Simulation summary

| Crystal | Symmetry | Functional | Volume [Å³ per atom] |
|---|---|---|---|
| Li2HgBr2I2 | No. 1 | r²SCAN | 33.3 |